DFT results

- ZnLi2 (space group P6/mmm, No. 191): GGA-PBEsol elastic Debye temperature 347.1 K
- Sn2CuAu (space group P3m1, No. 156), -1% uniaxial strain along [0001]: r²SCAN volume 20.7 Å³/atom
- cesium silver antimony chloride double perovskite, +2% biaxial strain in the (110) plane: HSE06@PBE computed smallest direct gap 3.239 eV
- Ba4Sb3 (space group I-43d, No. 220): SevenNet-0 (machine-learned potential) lowest optical phonon at the zone centre (negative if imaginary) 29.58 cm⁻¹
- NiMoP2 (space group P-3m1, No. 164): MACE-MPA-0 (machine-learned potential) volume 13.3 Å³/atom
- MoHfN2 (space group P-6m2, No. 187): PET-OMAD-S (machine-learned potential) formation energy -1.08 eV/atom
- GaCsF4 (space group I-4m2, No. 119): GGA-PBEsol (remark: doubtful; without LO-TO splitting) highest zone-center phonon frequency 600 cm-1
- HfTiTaN3 (space group P-3m1), +0.75% biaxial strain in the (0001) plane: LDA strain normal to the (0001) plane -0.705 %
- NiCo2RuSi8 (space group C2/m, No. 12), -0.5% biaxial strain in the (010) plane: revPBE energy relative to the unstrained cell 0.328 meV/atom, mean in-plane stress, positive in tension -1.136 GPa
- AgY (space group Cmcm, No. 63): GGA-PBEsol lowest optical phonon at the zone centre (negative if imaginary) 91.51 cm⁻¹
- Cs2TiWBr6 (space group P-3m1): GGA-PBE computed band gap 0.00 eV
- LiScFe2O4 (space group P4/mmm): HSE03 largest spin moment on one atom 3.559 μB